{"formula": "Ba2PbSnSe3S", "sg": "Pm", "case": "[001] axis strained uniaxially by -1%", "xc": "PET-OMat-S (machine-learned potential)", "remark": "without LO-TO splitting", "top zone-centre optical mode [1/cm]": 181}